Simulation summary

r2SCAN gives YRuIn₄ in Pmma, #51 a bandwidth of hyperbolic dispersion of 0.00 eV and a mean interband ε″ (800–2500 nm) of 27.
r2SCAN gives Ti6FeRu5 in Immm a ΔHf of -0.7 eV per atom.
r2SCAN predicts that GaH₂P₃O₁₀ in P2₁/c, #14 has a ΔHf of -2.1 eV per atom.
r2SCAN predicts that Y₄Ni₂SnGe₄ in C2/m, #12 has a ⟨V_Bader⟩(Y) of 16.0 Å3, a ⟨V_Bader⟩(Ni) of 15.8 Å3, a ⟨V_Bader⟩(Sn) of 30.6 Å3 and a ⟨V_Bader⟩(Ge) of 23.3 Å3.
r2SCAN gives Sc₅TiZn₄ in P4/mmm, #123 an elastic stiffness C11 of 119 GPa, an elastic stiffness C12 of 54.1 GPa, an elastic stiffness C13 of 65.7 GPa, an elastic stiffness C33 of 106 GPa, an elastic stiffness C44 of 74.1 GPa and an elastic stiffness C66 of 62.0 GPa.
r2SCAN+U shifted to the HSE06 gap gives Cu₃Ni(OH)₆Br₂ in R3̄m, #166 a real part of the refractive index at 589 nm with the electric field perpendicular to c of 1.97 and a refractive index for 589 nm light polarised parallel to the c-axis of 1.88.
r2SCAN+rVV10 shifted to the HSE06 gap gives Li₂CeBr₆ in P3̄1c, #163 a real part of the refractive index at 589 nm with the electric field perpendicular to c of 2.16 and a refractive index for 589 nm light polarised parallel to the c-axis of 2.07.
r2SCAN gives Zr6TaIn5 in Cmmm a C_abs/V of a small sphere in water (400–700 nm) of 13 μm²/μm³ and a C_abs/V of a small sphere in water (700–1350 nm) of 5.2 μm²/μm³.
r2SCAN gives Ca4Ga2N in I41/amd an elastic stiffness C11 of 102 GPa, an elastic stiffness C12 of 28.8 GPa, an elastic stiffness C13 of 27.9 GPa, an elastic stiffness C33 of 75.8 GPa, an elastic stiffness C44 of 35.7 GPa and an elastic stiffness C66 of 42.8 GPa.
r2SCAN+rVV10 gives CdAlSbS in R3m, #160 a ratio of bulk modulus to shear modulus of 2.36, a speed of longitudinal sound waves of 4.47 km/s, a transverse speed of sound of 2.33 km/s, a Debye velocity of 2.60 km/s, a ΘD of 258 K and a minimum lattice contribution to the thermal conductivity of 0.56 W/(m K).
r2SCAN+rVV10 shifted to the HSE06 gap predicts that Na₂ScSbSe₄ in P2/m, #10 has a refractive index (589 nm, nearly ⊥ ab plane) of 3.01, a refractive index nb at 589 nm of 3.84 and an index of refraction at 589 nm along a principal axis tilted 3° from a of 4.25.
r2SCAN predicts that Sc₃Rh₂Pd in P4/mmm, #123 has a Sc 3d contribution to N(EF) in states per eV per Sc atom of 0.36, a Rh 4d contribution to N(EF) in states per eV per Rh atom of 0.27 and a Pd 4d contribution to N(EF) in states per eV per Pd atom of 0.17.